Simulation summary

[r²SCAN] orthorhombic O6WY2 [P2_12_12_1], excess electron self-trapped as a small polaron: trapping energy = 0.71 eV, level below conduction band = 1.66 eV, distortion energy = 0.95 eV, hopping barrier = 0.18 eV
[r²SCAN] hexagonal GaMgPd [P-62m], neutral missing Pd atom (V_Pd), Wyckoff position 2d (1/3, 2/3, 0.5), Pd-rich conditions: unrelaxed formation energy = 1.98 eV, change of net moment = 0.0 μB